Computed values

Formula	Case	Method	Remark	Result
(100)-oriented silicon (2×1 surface, 1 NH2 + 1 H on each dimer, all NH2 on one side of the dimer row)	etch step (*Si)2(*SiH)Si(NH2) + HBr(g) → (*Si)2SiBr(NH2) + *SiH2 (HBr breaking the Si-Si dimer bond), A_cell = 1.18 nm²	r²SCAN+rVV10	its k-points omit Γ, so the gap may be too wide	highest occupied orbital energy of the initial slab on the absolute vacuum scale -4.54 eV; lowest unoccupied level of the slab relative to the vacuum level before reaction -3.02 eV
amorphous SiO2 with 4.1 OH per nm²	full inhibitor layer of 1,2,4-triazole (bound by triazole + OH* → C2H2N3* + H2O), 1.45 nm² cell, 3.4 molecules per nm²	r²SCAN+rVV10	one patch of a glass that a learned potential made; the full layer is unfavourable at 200 °C and 100 Pa; the slab has a lower form; this layer may not form	highest occupied Kohn-Sham eigenvalue of the slab, measured from the vacuum level -7.38 eV; E_CBM − E_vac of the slab -2.45 eV
aminated monoclinic HfO2(001), with 3.8 bridging NH2 and 3.8 bridging OH per nm², after replacing 1.9 NH2 per nm² by Br	1.05 nm² slab cell	HSE06//r²SCAN+rVV10	a rebuilt layer, which a real surface needn't reach; the starting surface has a lower form	VBM position of the slab on the absolute vacuum scale -6.93 eV; E_LUMO − E_vac of the slab -1.76 eV
(0001) face of β-Si3N4 bearing 6.0 NH2 and 6.0 NH per 100 Å²	reaction N-H* + SiH2I2 → N-SiHI2* + H2 (first ligand exchange), A_cell = 1.50 nm²	r²SCAN+rVV10	-	top of the slab's occupied states referenced to vacuum before the step -4.24 eV; slab LUMO energy relative to vacuum before the reaction step -0.54 eV; μz(TS) − μz(initial surface) per cell with z pointing out of the surface -0.81 e Å
Ge(111), with one H on each top Ge atom	etch step (*Ge)GeF3 + HF(g) → *GeH + GeF4(g) (HF breaking the last Ge-Ge back bond; once the site has reacted with 2 HF), 1.25 nm² cell	r²SCAN+rVV10	its k-points omit Γ, so the gap may be too wide; may include the relief of strain in an etched pit; other bonds change too; the product probably lies well above its usual form	position of the slab's highest occupied electronic level after the step and loss of any gaseous product (vacuum level set to zero) -4.65 eV; bottom of the slab's unoccupied states relative to vacuum at the end of the step, with any evolved gas removed -3.21 eV
fluorinated anatase TiO2(101) at 10.3 F/nm²	1.16 nm² slab cell	r²SCAN+rVV10	-	VBM position of the slab on the absolute vacuum scale -9.61 eV; E_LUMO − E_vac of the slab -6.63 eV
initially bare α-Al2O3(0001) with 2.9 × 10¹⁴ O atoms/cm² each replaced by 2 F	1.37 nm² slab cell	r²SCAN+rVV10	-	VBM position of the slab on the absolute vacuum scale -7.42 eV; E_LUMO − E_vac of the slab -2.12 eV